Task: estimate the r2SCAN, from the optical spectrum result for SrIn3 (space group P6_3/mmc, No. 194).
Answer: ħω_p (Drude) 5.17 eV

Task: estimate the r2SCAN, from the optical spectrum result for Ac2CdH2 (space group I4/mmm, No. 139) (wavelength: 633, thickness: 10).
Answer: ħω_p (Drude) 3.85 eV

Q: What does r2SCAN, from the optical spectrum give for Au3Cd (space group P63/mmc)?
A: The ħω_p (Drude) is 8.01 eV.

Q: What does r2SCAN+rVV10, from the optical spectrum give for SrCaCu2Sb4 (space group P4mm, No. 99)?
A: The ħω_p (Drude) is 4.62 eV.

Task: estimate the r2SCAN, from the optical spectrum result for Sc2WAlC2 (space group P6_3/mmc, No. 194).
Answer: ħω_p (Drude) 3.48 eV

Task: estimate the r2SCAN, from the optical spectrum result for TlPbTe2Cl2 (space group P4mm, No. 99) (wavelength: 1550, thickness: 10).
Answer: ħω_p (Drude) 5.29 eV

Q: What does r2SCAN, from the optical spectrum give for WAlB (space group Cmcm)?
A: The ħω_p (Drude) is 3.53 eV.

Q: What does r2SCAN, from the optical spectrum give for Ba2Po5Te (space group P4/mmm, No. 123)?
A: The ħω_p (Drude) is 6.39 eV.

Q: What does r2SCAN, from the optical spectrum give for CuSeS (space group Pca2_1, No. 29)?
A: The ħω_p (Drude) is 3.96 eV.

Task: estimate the r2SCAN+rVV10, from the optical spectrum result for Tl3Te4Br (space group P4/mmm, No. 123).
Answer: ħω_p (Drude) 6.10 eV

Task: estimate the r2SCAN, from the optical spectrum result for CaZn2 (space group P6_3/mmc, No. 194).
Answer: ħω_p (Drude) 4.66 eV